Calculated properties

| Formula | Symmetry | System | Theory | Result |
|---|---|---|---|---|
| RePd<sub>8</sub> | I4/mmm, #139 | - | r2SCAN | lowest optical phonon frequency at Γ (imaginary shown as negative) 99.83 cm⁻¹ |
| Ru<sub>3</sub>Al<sub>2</sub>Si | P4/mmm, #123 | on the lattice of Co3Al2Si | PBEsol | lowest optical phonon frequency at Γ (imaginary shown as negative) 155.6 cm⁻¹ |
| Ga<sub>2</sub>AlPAs<sub>2</sub> | Imm2, #44 | - | r2SCAN | lowest optical phonon frequency at Γ (imaginary shown as negative) 80.67 cm⁻¹; isotropic average of the lattice thermal conductivity tensor at 300 K 34.61 W/(m K); orientation-averaged phonon thermal conductivity at 300 K for isotopically pure material 35.36 W/(m K) |
| Ti<sub>2</sub>NbSi<sub>2</sub> | P4/mbm, #127 | -3% uniaxial strain along [110] | PBEsol | lowest optical phonon frequency at Γ (imaginary shown as negative) 117.3 cm⁻¹ |
| ScPd<sub>2</sub>Ag | P4/mmm, #123 | - | HSE06 | lowest optical phonon frequency at Γ (imaginary shown as negative) 126.2 cm⁻¹ |
| Ti7Au | P4/mmm | - | GFN1-xTB (tight binding) | lowest optical phonon frequency at Γ (imaginary shown as negative) 86.04 cm⁻¹ |
| K<sub>2</sub>Te | P4/nmm, #129 | - | PBEsol | lowest optical phonon frequency at Γ (imaginary shown as negative) 43.60 cm⁻¹ |
| Ti<sub>2</sub>TaNbC<sub>4</sub> | P4mm, #99 | - | PET-MAD-S 1.6 (machine-learned potential) | lowest optical phonon frequency at Γ (imaginary shown as negative) 117.7 cm⁻¹ |
| KAg<sub>3</sub>ZrSe<sub>4</sub> | P-43m, #215 | -0.8% uniaxial strain along [110] | r2SCAN | lowest optical phonon frequency at Γ (imaginary shown as negative) 36.13 cm⁻¹ |
| GaB<sub>2</sub> | P6/mmm, #191 | - | PBEsol | lowest optical phonon frequency at Γ (imaginary shown as negative) 111.3 cm⁻¹ |
| Cs2MgSiS4 | I-42m | - | r2SCAN | lowest optical phonon frequency at Γ (imaginary shown as negative) 29.00 cm⁻¹ |
| CrNi2 | Cmcm | - | PBEsol | lowest optical phonon frequency at Γ (imaginary shown as negative) 171.3 cm⁻¹ |